Relaxed structures from a DFT study of a Si vacancy near the interface of pseudomorphic Ge on Si(001)

They can include metastable forms and reference structures, such as a clean host or a free molecule. Learned potentials proposed many of the starting structures, and made any amorphous part.

A periodic cell (Ge120Si119, charge -1, net moment 1 μB), relaxed in HSE06:
239
Lattice="12.174 0 0 0 12.174 0 0 0 33.8162" pbc="T T T"
Ge 7.907 0.616 0.691
Ge 11.559 1.833 0.692
Ge 3.037 3.051 0.691
Ge 6.69 4.267 0.692
Ge 10.342 5.484 0.692
Ge 1.82 6.703 0.692
Ge 5.472 7.92 0.691
Ge 9.124 9.138 0.692
Ge 0.602 10.356 0.692
Ge 4.254 11.573 0.692
Ge 12.168 0.008 2.16
Ge 3.646 1.226 2.159
Ge 7.298 2.441 2.159
Ge 10.95 3.659 2.16
Ge 2.428 4.876 2.159
Ge 6.081 6.094 2.158
Ge 9.734 7.311 2.158
Ge 1.21 8.53 2.158
Ge 4.863 9.747 2.158
Ge 8.516 10.964 2.159
Ge 1.821 0.618 3.621
Ge 5.472 1.833 3.621
Ge 9.123 3.048 3.621
Ge 0.602 4.268 3.621
Ge 4.255 5.485 3.619
Ge 7.908 6.701 3.619
Ge 11.559 7.92 3.621
Ge 3.036 9.139 3.619
Ge 6.689 10.356 3.619
Ge 10.342 11.573 3.621
Ge 6.08 0.007 5.085
Ge 9.733 1.223 5.087
Ge 1.211 2.443 5.087
Ge 4.864 3.66 5.085
Ge 8.513 4.875 5.084
Ge 12.168 6.094 5.085
Ge 3.645 7.312 5.08
Ge 7.3 8.529 5.08
Ge 10.95 9.747 5.085
Ge 2.431 10.966 5.084
Ge 7.905 0.614 6.548
Ge 3.039 3.053 6.548
Ge 10.34 5.482 6.545
Ge 1.822 6.701 6.546
Ge 5.472 7.92 6.54
Ge 9.122 9.14 6.546
Ge 0.604 10.358 6.545
Ge 11.559 1.833 6.55
Ge 6.688 4.269 6.551
Ge 4.256 11.572 6.551
Ge 12.167 0.006 8.014
Ge 3.646 1.226 8.013
Ge 7.299 2.441 8.013
Ge 10.951 3.661 8.014
Ge 2.433 4.878 8.015
Ge 6.076 6.1 8.01
Ge 9.728 7.309 8.005
Ge 1.216 8.531 8.005
Ge 4.868 9.741 8.01
Ge 8.511 10.963 8.015
Ge 1.821 0.613 9.476
Ge 5.472 1.833 9.478
Ge 9.123 3.053 9.476
Ge 0.607 4.266 9.476
Ge 4.258 5.488 9.483
Ge 7.898 6.716 9.472
Ge 11.559 7.92 9.456
Ge 3.046 9.125 9.472
Ge 6.686 10.353 9.483
Ge 10.338 11.575 9.476
Ge 6.07 0.006 10.946
Ge 9.735 1.23 10.942
Ge 1.209 2.437 10.942
Ge 4.875 3.66 10.946
Ge 8.505 4.889 10.927
Ge 0 6.105 10.924
Ge 10.945 9.735 10.924
Ge 2.439 10.952 10.927
Ge 3.645 7.307 10.957
Ge 7.3 8.534 10.957
Ge 7.901 0.623 12.403
Ge 11.559 1.834 12.412
Ge 3.043 3.044 12.403
Ge 6.701 4.271 12.416
Ge 10.332 5.522 12.368
Ge 1.813 6.688 12.415
Ge 5.472 7.921 12.424
Ge 9.132 9.153 12.415
Ge 0.612 10.319 12.368
Ge 4.244 11.569 12.415
Ge 10.926 3.704 13.82
Ge 0.018 12.137 13.82
Ge 3.637 1.227 13.883
Ge 7.308 2.44 13.883
Ge 2.404 4.847 13.878
Ge 6.072 6.084 13.888
Ge 9.732 7.321 13.874
Ge 1.212 8.52 13.874
Ge 4.873 9.757 13.888
Ge 8.541 10.994 13.879
Ge 1.777 0.641 15.334
Ge 5.472 1.833 15.344
Ge 9.168 3.026 15.335
Ge 0.56 4.216 15.336
Ge 4.224 5.467 15.339
Ge 7.91 6.688 15.341
Ge 11.559 7.92 15.347
Ge 3.034 9.153 15.341
Ge 6.72 10.373 15.339
Ge 10.385 11.625 15.337
Ge 6.248 0.067 16.81
Ge 10.218 1.392 16.83
Ge 0.727 2.276 16.828
Ge 4.696 3.6 16.81
Ge 8.484 4.836 16.797
Ge 12.12 6.055 16.795
Ge 3.624 7.308 16.796
Ge 7.32 8.532 16.796
Ge 10.999 9.785 16.796
Ge 2.46 11.005 16.798
Si 8.187 0.703 18.176
Si 2.757 2.963 18.175
Si 6.608 4.226 18.18
Si 10.342 5.346 18.242
Si 1.776 6.712 18.19
Si 5.472 7.92 18.184
Si 9.168 9.129 18.19
Si 0.602 10.494 18.242
Si 4.336 11.615 18.18
Si 12.103 0.257 19.484
Si 3.603 1.224 19.537
Si 7.34 2.442 19.537
Si 11.013 3.409 19.483
Si 2.358 4.857 19.534
Si 6.064 6.079 19.529
Si 9.75 7.26 19.521
Si 1.194 8.581 19.521
Si 4.88 9.762 19.529
Si 8.586 10.983 19.535
Si 1.78 0.599 20.893
Si 5.472 1.833 20.858
Si 9.163 3.067 20.893
Si 0.539 4.244 20.89
Si 4.225 5.464 20.867
Si 7.908 6.692 20.879
Si 11.559 7.92 20.888
Si 3.036 9.148 20.879
Si 6.719 10.376 20.867
Si 10.405 11.596 20.891
Si 6.075 0.011 22.233
Si 9.724 1.223 22.25
Si 1.22 2.443 22.25
Si 4.869 3.655 22.233
Si 8.522 4.878 22.25
Si 12.162 6.089 22.244
Si 3.637 7.306 22.225
Si 7.307 8.534 22.225
Si 10.956 9.75 22.245
Si 2.422 10.963 22.25
Si 7.899 0.618 23.601
Si 11.559 1.833 23.6
Si 3.045 3.049 23.601
Si 6.69 4.272 23.597
Si 10.34 5.495 23.609
Si 1.817 6.702 23.596
Si 5.472 7.92 23.578
Si 9.127 9.138 23.597
Si 0.604 10.346 23.609
Si 4.254 11.569 23.597
Si 12.166 0.006 24.958
Si 3.65 1.222 24.958
Si 7.293 2.444 24.958
Si 10.951 3.66 24.958
Si 2.435 4.878 24.955
Si 6.079 6.1 24.951
Si 9.73 7.317 24.964
Si 1.214 8.524 24.964
Si 4.865 9.741 24.951
Si 8.509 10.962 24.955
Si 1.821 0.615 26.313
Si 5.472 1.833 26.318
Si 9.123 3.052 26.313
Si 0.605 4.269 26.312
Si 4.256 5.491 26.315
Si 7.903 6.704 26.315
Si 11.559 7.92 26.319
Si 3.041 9.136 26.315
Si 6.688 10.349 26.315
Si 10.338 11.571 26.312
Si 6.081 0.005 27.672
Si 9.731 1.224 27.671
Si 1.213 2.442 27.671
Si 4.863 3.662 27.672
Si 8.513 4.877 27.672
Si 12.168 6.093 27.674
Si 3.647 7.313 27.677
Si 7.297 8.527 27.677
Si 10.95 9.748 27.674
Si 2.431 10.964 27.672
Si 7.907 0.614 29.03
Si 11.559 1.833 29.028
Si 3.037 3.052 29.03
Si 6.689 4.268 29.032
Si 10.341 5.484 29.03
Si 1.819 6.704 29.032
Si 5.472 7.92 29.035
Si 9.125 9.137 29.032
Si 0.603 10.356 29.03
Si 4.255 11.573 29.032
Si 12.168 0.008 30.388
Si 3.646 1.226 30.388
Si 7.298 2.441 30.389
Si 10.95 3.658 30.388
Si 2.428 4.877 30.39
Si 6.081 6.093 30.391
Si 9.733 7.31 30.39
Si 1.21 8.53 30.39
Si 4.863 9.747 30.391
Si 8.516 10.963 30.39
Si 1.82 0.617 31.747
Si 5.472 1.833 31.748
Si 9.124 3.05 31.747
Si 0.602 4.268 31.747
Si 4.254 5.485 31.749
Si 7.907 6.702 31.749
Si 11.559 7.92 31.749
Si 3.036 9.138 31.749
Si 6.69 10.355 31.749
Si 10.342 11.572 31.747
Si 6.08 0.007 33.102
Si 9.733 1.224 33.102
Si 1.211 2.442 33.102
Si 4.864 3.659 33.102
Si 8.516 4.876 33.102
Si 12.168 6.094 33.102
Si 3.645 7.312 33.102
Si 7.299 8.529 33.102
Si 10.95 9.747 33.102
Si 2.428 10.965 33.102

A periodic cell (Ge120Si119, charge -2), relaxed in HSE06:
239
Lattice="12.174 0 0 0 12.174 0 0 0 33.8162" pbc="T T T"
Ge 7.91 0.618 0.691
Ge 11.561 1.834 0.69
Ge 3.039 3.051 0.69
Ge 6.691 4.269 0.69
Ge 10.342 5.487 0.69
Ge 1.821 6.703 0.689
Ge 5.474 7.921 0.691
Ge 9.127 9.139 0.692
Ge 0.605 10.355 0.692
Ge 4.258 11.573 0.69
Ge 12.17 0.006 2.162
Ge 3.648 1.222 2.161
Ge 7.3 2.44 2.162
Ge 10.952 3.659 2.16
Ge 2.431 4.875 2.16
Ge 6.084 6.093 2.161
Ge 9.737 7.31 2.163
Ge 1.216 8.527 2.162
Ge 4.867 9.745 2.162
Ge 8.519 10.963 2.162
Ge 1.825 0.604 3.628
Ge 5.476 1.821 3.627
Ge 9.13 3.041 3.625
Ge 0.607 4.258 3.625
Ge 4.26 5.475 3.626
Ge 7.913 6.694 3.626
Ge 11.568 7.909 3.627
Ge 3.044 9.127 3.628
Ge 6.696 10.345 3.627
Ge 10.348 11.561 3.628
Ge 9.739 1.212 5.093
Ge 1.216 2.43 5.093
Ge 4.868 3.646 5.093
Ge 8.523 4.866 5.093
Ge 0.004 6.08 5.096
Ge 3.655 7.298 5.096
Ge 7.307 8.517 5.095
Ge 10.96 9.731 5.095
Ge 2.434 10.949 5.097
Ge 6.085 12.166 5.097
Ge 7.916 0.596 6.56
Ge 11.567 1.811 6.561
Ge 3.044 3.03 6.56
Ge 6.698 4.247 6.557
Ge 10.352 5.465 6.559
Ge 1.834 6.678 6.566
Ge 5.484 7.9 6.563
Ge 9.138 9.113 6.562
Ge 0.613 10.33 6.567
Ge 4.261 11.547 6.567
Ge 3.651 1.202 8.028
Ge 7.309 2.422 8.027
Ge 10.96 3.638 8.027
Ge 2.446 4.85 8.038
Ge 6.095 6.07 8.028
Ge 9.747 7.285 8.034
Ge 1.221 8.498 8.037
Ge 4.867 9.716 8.037
Ge 8.529 10.941 8.023
Ge 0.003 12.157 8.03
Ge 1.831 0.584 9.499
Ge 5.481 1.81 9.49
Ge 9.138 3.019 9.496
Ge 0.614 4.235 9.497
Ge 4.281 5.452 9.505
Ge 7.924 6.662 9.499
Ge 11.572 7.882 9.508
Ge 3.046 9.092 9.512
Ge 6.706 10.326 9.488
Ge 10.352 11.543 9.497
Ge 6.095 12.154 10.947
Ge 9.753 1.196 10.966
Ge 1.221 2.409 10.966
Ge 4.902 3.629 10.978
Ge 8.539 4.837 10.977
Ge 0.004 6.048 10.98
Ge 3.649 7.257 10.987
Ge 7.309 8.494 10.951
Ge 10.964 9.715 10.966
Ge 2.434 10.926 10.967
Ge 7.915 0.587 12.418
Ge 11.578 1.788 12.443
Ge 3.056 3.028 12.417
Ge 5.492 7.88 12.427
Ge 9.133 9.094 12.421
Ge 0.608 10.325 12.442
Ge 4.274 11.54 12.412
Ge 6.738 4.208 12.465
Ge 10.365 5.419 12.461
Ge 1.824 6.626 12.465
Ge 3.664 1.198 13.862
Ge 6.105 6.055 13.896
Ge 9.749 7.269 13.891
Ge 1.215 8.479 13.893
Ge 4.871 9.713 13.882
Ge 8.528 10.93 13.869
Ge 0.01 12.145 13.926
Ge 7.385 2.385 13.953
Ge 10.979 3.591 13.95
Ge 2.404 4.782 13.954
Ge 5.484 1.815 15.328
Ge 4.263 5.461 15.341
Ge 3.038 9.124 15.342
Ge 6.7 10.33 15.336
Ge 1.847 0.666 15.354
Ge 7.941 6.638 15.366
Ge 11.572 7.853 15.365
Ge 10.309 11.572 15.358
Ge 9.239 2.88 15.483
Ge 0.62 4.08 15.486
Ge 4.88 3.645 16.802
Ge 8.58 4.794 16.826
Ge 0.008 6.008 16.826
Ge 3.644 7.297 16.798
Ge 7.321 8.496 16.8
Ge 10.974 9.726 16.782
Ge 2.402 10.968 16.775
Ge 6.078 12.166 16.797
Ge 10.02 1.111 17.082
Ge 1.048 2.2 17.087
Si 7.936 0.584 18.157
Si 3.016 3.074 18.162
Si 6.714 4.242 18.201
Si 1.791 6.781 18.205
Si 5.472 7.923 18.193
Si 9.159 9.086 18.197
Si 0.502 10.645 18.184
Si 4.226 11.6 18.184
Si 10.426 5.267 18.262
Si 11.923 0.741 19.079
Si 3.638 1.278 19.542
Si 7.328 2.409 19.543
Si 2.409 4.913 19.534
Si 6.086 6.088 19.535
Si 9.775 7.21 19.522
Si 1.153 8.699 19.479
Si 4.849 9.771 19.526
Si 8.517 10.947 19.538
Si 11.075 3.308 19.569
Si 1.662 0.746 20.713
Si 10.397 11.759 20.712
Si 5.478 1.851 20.886
Si 9.145 3.068 20.901
Si 0.579 4.299 20.896
Si 4.24 5.514 20.883
Si 7.915 6.711 20.884
Si 11.556 7.982 20.86
Si 2.995 9.2 20.861
Si 6.68 10.367 20.883
Si 10.948 9.882 22.121
Si 2.345 11.083 22.126
Si 6.071 0.026 22.239
Si 9.703 1.236 22.242
Si 1.226 2.487 22.238
Si 4.861 3.684 22.239
Si 8.512 4.893 22.241
Si 12.168 6.152 22.222
Si 3.626 7.362 22.217
Si 7.296 8.548 22.23
Si 9.143 9.213 23.53
Si 0.584 10.409 23.539
Si 4.193 11.62 23.534
Si 7.89 0.635 23.606
Si 11.551 1.866 23.572
Si 3.039 3.079 23.603
Si 6.683 4.298 23.597
Si 10.343 5.528 23.58
Si 1.815 6.741 23.588
Si 5.458 7.953 23.579
Si 12.158 0.041 24.932
Si 3.642 1.249 24.948
Si 10.948 3.692 24.935
Si 2.426 4.912 24.947
Si 6.066 6.128 24.945
Si 9.735 7.374 24.91
Si 1.199 8.583 24.917
Si 4.829 9.793 24.911
Si 8.505 10.986 24.947
Si 7.288 2.468 24.953
Si 1.81 0.639 26.299
Si 5.465 1.854 26.31
Si 9.123 3.082 26.298
Si 0.597 4.296 26.3
Si 4.248 5.515 26.31
Si 7.907 6.749 26.279
Si 11.555 7.959 26.286
Si 3.023 9.171 26.29
Si 6.665 10.381 26.285
Si 10.337 11.599 26.298
Si 8.512 4.914 27.646
Si 6.077 0.027 27.663
Si 9.73 1.251 27.658
Si 1.206 2.466 27.659
Si 4.856 3.683 27.664
Si 12.161 6.127 27.651
Si 3.634 7.344 27.658
Si 7.282 8.558 27.651
Si 10.945 9.774 27.659
Si 2.423 10.99 27.661
Si 7.906 0.634 29.019
Si 11.556 1.853 29.02
Si 3.032 3.069 29.023
Si 6.69 4.293 29.013
Si 10.338 5.511 29.013
Si 1.812 6.726 29.018
Si 5.464 7.941 29.018
Si 9.115 9.16 29.012
Si 0.599 10.374 29.021
Si 4.251 11.59 29.022
Si 12.166 0.025 30.381
Si 3.644 1.241 30.382
Si 7.297 2.462 30.375
Si 10.947 3.68 30.376
Si 2.423 4.896 30.379
Si 6.075 6.112 30.378
Si 9.726 7.332 30.376
Si 1.206 8.547 30.382
Si 4.861 9.763 30.383
Si 8.514 10.981 30.381
Si 1.82 0.626 31.743
Si 5.474 1.846 31.739
Si 9.124 3.063 31.739
Si 0.599 4.28 31.74
Si 4.252 5.496 31.74
Si 7.904 6.714 31.739
Si 11.554 7.932 31.74
Si 3.036 9.148 31.743
Si 6.69 10.366 31.742
Si 10.342 11.583 31.742
Si 6.082 0.017 33.097
Si 9.733 1.234 33.097
Si 1.21 2.451 33.097
Si 4.862 3.668 33.097
Si 8.514 4.886 33.096
Si 12.165 6.104 33.097
Si 3.646 7.319 33.098
Si 7.298 8.537 33.098
Si 10.95 9.755 33.099
Si 2.429 10.972 33.099

A periodic cell (Ge120Si119), relaxed in HSE06:
239
Lattice="12.174 0 0 0 12.174 0 0 0 33.8162" pbc="T T T"
Ge 7.907 0.619 0.693
Ge 11.558 1.836 0.694
Ge 3.035 3.053 0.693
Ge 6.689 4.27 0.694
Ge 10.34 5.487 0.694
Ge 1.818 6.705 0.694
Ge 5.471 7.923 0.694
Ge 9.124 9.141 0.694
Ge 0.602 10.358 0.694
Ge 4.254 11.576 0.694
Ge 12.167 0.01 2.161
Ge 3.645 1.228 2.16
Ge 7.297 2.444 2.16
Ge 10.948 3.661 2.161
Ge 2.426 4.879 2.16
Ge 6.08 6.096 2.159
Ge 9.733 7.314 2.16
Ge 1.209 8.532 2.16
Ge 4.862 9.749 2.159
Ge 8.516 10.967 2.16
Ge 1.819 0.62 3.622
Ge 5.471 1.836 3.62
Ge 9.123 3.051 3.622
Ge 0.6 4.271 3.621
Ge 4.253 5.487 3.619
Ge 7.907 6.704 3.619
Ge 11.558 7.923 3.621
Ge 3.036 9.141 3.619
Ge 6.689 10.359 3.618
Ge 10.342 11.575 3.621
Ge 6.08 0.009 5.083
Ge 9.733 1.226 5.085
Ge 1.209 2.446 5.086
Ge 4.862 3.662 5.083
Ge 8.512 4.878 5.083
Ge 12.166 6.097 5.084
Ge 3.643 7.313 5.079
Ge 7.299 8.532 5.079
Ge 10.95 9.748 5.084
Ge 2.43 10.968 5.083
Ge 7.906 0.616 6.545
Ge 11.558 1.836 6.549
Ge 3.036 3.055 6.545
Ge 6.687 4.271 6.547
Ge 10.338 5.486 6.544
Ge 1.82 6.704 6.544
Ge 5.471 7.923 6.536
Ge 9.122 9.141 6.544
Ge 0.604 10.359 6.544
Ge 4.255 11.574 6.547
Ge 12.166 0.007 8.01
Ge 3.643 1.228 8.007
Ge 7.299 2.444 8.007
Ge 10.95 3.664 8.011
Ge 2.432 4.881 8.011
Ge 6.077 6.103 8.005
Ge 9.727 7.313 8.005
Ge 1.216 8.532 8.005
Ge 4.866 9.743 8.005
Ge 8.511 10.964 8.011
Ge 1.821 0.613 9.472
Ge 5.471 1.835 9.468
Ge 9.121 3.059 9.472
Ge 0.605 4.27 9.471
Ge 4.257 5.494 9.475
Ge 7.895 6.718 9.47
Ge 11.558 7.923 9.456
Ge 3.047 9.127 9.47
Ge 6.686 10.351 9.475
Ge 10.337 11.575 9.471
Ge 6.064 0.005 10.931
Ge 9.734 1.232 10.932
Ge 1.209 2.439 10.932
Ge 4.879 3.666 10.931
Ge 8.506 4.894 10.926
Ge 0 6.107 10.923
Ge 10.943 9.738 10.923
Ge 2.436 10.952 10.926
Ge 3.649 7.311 10.954
Ge 7.293 8.535 10.954
Ge 7.895 0.621 12.384
Ge 11.558 1.836 12.401
Ge 3.048 3.05 12.384
Ge 6.697 4.277 12.408
Ge 10.333 5.527 12.369
Ge 1.815 6.696 12.408
Ge 5.471 7.923 12.43
Ge 9.127 9.149 12.408
Ge 0.609 10.318 12.369
Ge 4.245 11.568 12.408
Ge 10.93 3.703 13.814
Ge 0.013 12.142 13.815
Ge 3.643 1.237 13.861
Ge 7.3 2.434 13.862
Ge 2.424 4.855 13.858
Ge 6.08 6.085 13.892
Ge 9.733 7.325 13.878
Ge 1.21 8.52 13.879
Ge 4.862 9.76 13.892
Ge 8.519 10.99 13.858
Ge 1.784 0.655 15.31
Ge 5.471 1.835 15.334
Ge 9.159 3.016 15.309
Ge 0.577 4.236 15.309
Ge 4.227 5.48 15.338
Ge 6.716 10.365 15.338
Ge 10.366 11.609 15.308
Ge 7.922 6.678 15.35
Ge 11.558 7.922 15.357
Ge 3.02 9.167 15.35
Ge 6.226 0.06 16.799
Ge 10.173 1.362 16.795
Ge 0.77 2.309 16.796
Ge 4.717 3.611 16.799
Ge 8.498 4.808 16.798
Ge 12.134 6.047 16.798
Ge 3.622 7.322 16.797
Ge 7.321 8.523 16.798
Ge 10.982 9.797 16.798
Ge 2.445 11.037 16.798
Si 8.167 0.669 18.161
Si 2.776 3.002 18.161
Si 6.621 4.216 18.183
Si 10.393 5.217 18.226
Si 1.763 6.77 18.194
Si 5.471 7.923 18.189
Si 9.18 9.073 18.195
Si 0.55 10.626 18.226
Si 4.322 11.629 18.183
Si 3.605 1.256 19.532
Si 7.338 2.415 19.531
Si 2.365 4.896 19.529
Si 6.071 6.075 19.527
Si 9.78 7.174 19.519
Si 1.163 8.67 19.518
Si 4.872 9.771 19.527
Si 8.578 10.949 19.529
Si 12.039 0.411 19.578
Si 11.078 3.258 19.579
Si 1.794 0.655 20.918
Si 5.471 1.836 20.866
Si 9.149 3.016 20.918
Si 0.588 4.233 20.92
Si 4.232 5.474 20.87
Si 7.916 6.677 20.875
Si 11.558 7.923 20.879
Si 3.026 9.168 20.875
Si 6.711 10.371 20.87
Si 10.355 11.611 20.92
Si 6.069 0.01 22.237
Si 4.873 3.662 22.237
Si 8.536 4.871 22.247
Si 12.161 6.095 22.243
Si 3.632 7.317 22.219
Si 7.31 8.528 22.219
Si 10.955 9.75 22.244
Si 2.407 10.975 22.248
Si 9.696 1.21 22.309
Si 1.247 2.46 22.309
Si 7.87 0.611 23.639
Si 11.558 1.835 23.619
Si 3.073 3.06 23.638
Si 6.699 4.268 23.597
Si 10.344 5.495 23.612
Si 1.822 6.699 23.595
Si 5.471 7.923 23.573
Si 9.12 9.146 23.596
Si 0.598 10.35 23.612
Si 4.244 11.578 23.597
Si 6.082 6.103 24.946
Si 4.86 9.743 24.946
Si 12.164 0.005 24.97
Si 3.658 1.222 24.978
Si 7.285 2.45 24.978
Si 10.952 3.666 24.97
Si 2.441 4.889 24.972
Si 9.731 7.323 24.962
Si 1.212 8.522 24.962
Si 8.502 10.956 24.972
Si 1.821 0.615 26.323
Si 5.471 1.836 26.341
Si 9.122 3.056 26.323
Si 0.608 4.273 26.322
Si 4.265 5.498 26.323
Si 7.903 6.71 26.314
Si 11.558 7.923 26.32
Si 3.04 9.136 26.314
Si 6.677 10.348 26.323
Si 10.335 11.572 26.322
Si 6.082 0.004 27.684
Si 9.73 1.227 27.678
Si 1.212 2.445 27.678
Si 4.86 3.668 27.685
Si 8.511 4.883 27.676
Si 12.167 6.097 27.679
Si 3.65 7.318 27.682
Si 7.292 8.527 27.682
Si 10.949 9.748 27.679
Si 2.431 10.962 27.676
Si 7.908 0.616 29.039
Si 11.558 1.836 29.034
Si 3.034 3.056 29.039
Si 6.689 4.273 29.038
Si 10.339 5.489 29.034
Si 1.82 6.707 29.035
Si 5.471 7.923 29.044
Si 9.122 9.139 29.035
Si 0.603 10.357 29.034
Si 4.253 11.573 29.038
Si 12.168 0.01 30.391
Si 3.645 1.228 30.393
Si 7.297 2.444 30.393
Si 10.948 3.662 30.391
Si 2.425 4.881 30.395
Si 6.079 6.096 30.398
Si 9.731 7.314 30.394
Si 1.211 8.532 30.394
Si 4.863 9.75 30.398
Si 8.517 10.964 30.395
Si 1.819 0.619 31.751
Si 5.471 1.836 31.751
Si 9.123 3.053 31.751
Si 0.599 4.272 31.751
Si 4.252 5.488 31.754
Si 7.906 6.705 31.754
Si 11.558 7.923 31.751
Si 3.036 9.14 31.754
Si 6.69 10.358 31.754
Si 10.343 11.574 31.751
Si 6.08 0.011 33.105
Si 9.733 1.227 33.104
Si 1.209 2.445 33.104
Si 4.862 3.661 33.106
Si 8.515 4.878 33.105
Si 12.166 6.097 33.105
Si 3.644 7.314 33.106
Si 7.298 8.532 33.106
Si 10.95 9.749 33.105
Si 2.427 10.968 33.105
